DFT results

formula	space group	method	G [GPa]	Young's modulus E [GPa]	Poisson ratio	volumetric mass density [g/cm3]	hydrostatic bulk modulus [GPa]	AU	experiment
Hf4SeS	P-6m2, #187	DFT (r2SCAN)	78.3	196	0.25	11.4	130	0.35	-
MgRuIrSi	F-43m, #216	DFT (r2SCAN)	113	291	0.29	10.9	228	0.18	-
zinc hexafluoroarsenate	P-1, #2	r2SCAN+rVV10	19.2	47.2	0.23	4.19	27.2	0.54	-
ZrCuAuIn	F-43m	DFT (r2SCAN)	34.4	95.1	0.38	10.8	135	3.3	-
Zn2Sc2O5	R3m	DFT (r2SCAN)	55.6	150	0.35	4.55	160	0.38	-
Co2Ni9Zn	P4/mmm, #123	DFT (r2SCAN)	96.2	250	0.30	9.17	208	1.2	-
Ca2Ir2Zn	Immm, #71	DFT (r2SCAN)	41.3	108	0.31	8.62	90.4	0.60	-
Hf6SnSb	Pm-3, #200	DFT (r2SCAN)	37.2	101	0.36	12.7	117	3.6	-
Ba3Ag4As4	Immm, #71	r2SCAN+rVV10	29.6	76.4	0.29	7.07	60.8	0.45	-
TiNb2Ru5B2	P4/mbm, #127	DFT (r2SCAN)	157	397	0.26	9.75	279	0.04	-
Sc8SiTe3	Pm, #6	DFT (r2SCAN)	48.0	118	0.23	4.62	73.6	0.25	-
Mg3MnSe4	P-43m, #215	r2SCAN+rVV10	16.4	44.4	0.36	3.57	51.9	1.2	-
NaCeS2	R-3m	DFT (r2SCAN)	26.4	65.5	0.24	3.79	40.5	0.38	-
C2H4N12	P21/c, #14	r2SCAN+rVV10	8.2	20.8	0.27	1.74	14.4	7.5	-
Pt2Au3	R-3m, #166	DFT (r2SCAN)	40.7	114	0.40	19.7	199	1.1	-
Cu3CrTe2S2	Cmm2, #35	DFT (r2SCAN)	19.2	49.3	0.28	5.19	37.6	0.18	-
UFe4Al8	I4/mmm, #139	DFT (r2SCAN)	86.1	208	0.21	5.88	117	0.36	density 5.83 g/cm³ (ThMn12 type)
filled skutterudite CaRu4P12	-	DFT (r2SCAN)	96.9	244	0.26	5.18	168	0.07	-
CaLaAsSe	R3m, #160	r2SCAN+rVV10	37.3	92.1	0.24	4.93	58.2	0.38	-
Pt9CuAl2	P4/mmm, #123	DFT (r2SCAN)	85.9	231	0.34	17.7	246	0.45	-
Ag4Zn7Ga	P-3m1	DFT (r2SCAN)	16.9	48.0	0.42	8.55	94.7	5.2	-
ScNiPt6	P4/mmm, #123	DFT (r2SCAN)	91.6	242	0.32	17.5	226	0.30	-
Mg4Rh2Bi5	P2/m, #10	DFT (r2SCAN)	9.9	27.8	0.40	8.43	45.0	7.6	-
La2Ga3Al5	P-4m2, #115	DFT (r2SCAN)	29.1	77.0	0.33	4.98	73.3	0.47	-